Simulation summary

Compound	Symmetry	System	Method	Remark	Result
scandium nickel boride (Sc₃Ni₇B₂)	C2/m, no. 12	Ag incorporated on the Ni sublattice (site 3 of 3), 1 in 21	DFT (PBEsol)	-	near-Fermi-level density of states (DOS, window half-width ≈ 0.4 eV) 0.612 states/eV per atom
Sc4SbTe3	C2/m	Se substituting for Te (site 1 of 2), 1 in 18	DFT (PBEsol)	-	near-Fermi-level density of states (DOS, window half-width ≈ 0.4 eV) 0.661 states/eV per atom
Ta3Mo	P4/nmm	neutral Ta vacancy (next to 4 Mo and 10 Ta), 32-atom cell	HSE06 hybrid DFT	-	near-Fermi-level density of states (DOS, window half-width ≈ 0.4 eV) 0.920 states/eV per atom
Hf₂Nb₂S₅Te₃	Pm, no. 6	-	r2SCAN+D3(BJ)	-	near-Fermi-level density of states (DOS, window half-width ≈ 0.4 eV) 0.476 states/eV per atom
CrPt₂Pd intermetallic	P4/mmm, no. 123	-	HSE06 hybrid DFT	-	near-Fermi-level density of states (DOS, window half-width ≈ 0.4 eV) 0.691 states/eV per atom; spin polarisation near the Fermi level 44.45 %; largest atomic spin magnetic moment 3.459 μB
tantalum nickel phosphide (Ta₅Ni₄P₄)	P1̄, no. 2	Al incorporated on the Ni sublattice, 1 in 8	DFT (PBEsol)	-	near-Fermi-level density of states (DOS, window half-width ≈ 0.4 eV) 0.367 states/eV per atom
Ca2NiZn7	P-4m2	neutral Ca vacancy, 30-atom cell	DFT (PBEsol)	-	near-Fermi-level density of states (DOS, window half-width ≈ 0.4 eV) 0.468 states/eV per atom
barium palladium copper phosphide (Ba₂PdCuP₂)	P6̄m2, no. 187	-	N12	doubtful	near-Fermi-level density of states (DOS, window half-width ≈ 0.4 eV) 0.312 states/eV per atom
In₄Ga₃As₂Sb₅	P1, no. 1	neutral As on the Ga site (next to 6 Sb), 28-atom cell	HSE06 hybrid DFT	-	near-Fermi-level density of states (DOS, window half-width ≈ 0.4 eV) 0.430 states/eV per atom
scandium selenide (Sc₂Se)	P3̄m1, no. 164	neutral Sc monovacancy, 27-atom cell	r2SCAN+SOC	-	near-Fermi-level density of states (DOS, window half-width ≈ 0.4 eV) 0.995 states/eV per atom
Pt₂SSe₂Te	Pm, no. 6	Sb incorporated on the Te sublattice (site 2 of 2), 1 in 4	rVV10	-	near-Fermi-level density of states (DOS, window half-width ≈ 0.4 eV) 0.283 states/eV per atom
Ba₂Sr₄MgIn intermetallic	P4mm, no. 99	-	v2-sregTM	-	near-Fermi-level density of states (DOS, window half-width ≈ 0.4 eV) 1.111 states/eV per atom
GaAlAs2	Cm	neutral Al vacancy, 40-atom cell	HSE06 hybrid DFT	-	near-Fermi-level density of states (DOS, window half-width ≈ 0.4 eV) 0.343 states/eV per atom
Sc₅Pd₄Au intermetallic	P4/mmm, no. 123	neutral Sc monovacancy (site 2 of 3), 40-atom cell	r2SCAN meta-GGA	-	near-Fermi-level density of states (DOS, window half-width ≈ 0.4 eV) 0.649 states/eV per atom
CuTiGe	I4/mmm	Al substituting for Ge, 1 in 18	HSE06 hybrid DFT	-	near-Fermi-level density of states (DOS, window half-width ≈ 0.4 eV) 0.303 states/eV per atom
Ti₂Co₃Ni intermetallic	R3̄m, no. 166	-	MVS	doubtful: the cells may be in different spin or electronic states, so their differences needn't come from the stated change	near-Fermi-level density of states (DOS, window half-width ≈ 0.4 eV) 1.355 states/eV per atom
4H-silver	-	substitutional Nb atom (site 1 of 2), 1 in 36	BEEF-vdW	-	near-Fermi-level density of states (DOS, window half-width ≈ 0.4 eV) 0.374 states/eV per atom
Y₂Pt₃ZnGa₄ intermetallic	P4̄m2, no. 115	-	BEEF-vdW	-	near-Fermi-level density of states (DOS, window half-width ≈ 0.4 eV) 0.516 states/eV per atom
Hf₃PdNiAuAl₃	P3, no. 143	neutral Hf on the Al site, 27-atom cell	DFT (PBEsol)	-	near-Fermi-level density of states (DOS, window half-width ≈ 0.4 eV) 0.607 states/eV per atom
iridium bismuth oxide (IrBi₂O₆)	Pc, no. 7	-	DFT (PBEsol)	-	near-Fermi-level density of states (DOS, window half-width ≈ 0.4 eV) 0.509 states/eV per atom
zirconium titanium niobium nitride (Zr₃Ti₂NbN₆)	P3m1, no. 156	vanadium incorporated on the Nb sublattice, 1 in 4	v2-sregTM	-	near-Fermi-level density of states (DOS, window half-width ≈ 0.4 eV) 0.387 states/eV per atom; spin polarisation near the Fermi level 1.74 %; net magnetic moment of the simulation cell (spin only) 1.155 μB; largest atomic spin magnetic moment 1.506 μB
V₁₃Pd₃ intermetallic	Amm2, no. 38	neutral vanadium monovacancy (site 3 of 7), 32-atom cell	DFT (PBEsol)	-	near-Fermi-level density of states (DOS, window half-width ≈ 0.4 eV) 1.108 states/eV per atom
Fe₂Ni₁₀AsP	I4/mmm, no. 139	-	r2SCAN+SOC	-	near-Fermi-level density of states (DOS, window half-width ≈ 0.4 eV) 0.487 states/eV per atom; largest atomic spin magnetic moment 3.336 μB; max. abs. orbital moment on a single atom 0.046 μB
NbMoAl₆ intermetallic	C2/m, no. 12	Ta incorporated on the Nb sublattice, 1 in 4	optB88-vdW	-	near-Fermi-level density of states (DOS, window half-width ≈ 0.4 eV) 0.317 states/eV per atom; spin polarisation near the Fermi level 11.16 %; net magnetic moment of the simulation cell (spin only) 2.014 μB; largest atomic spin magnetic moment 0.409 μB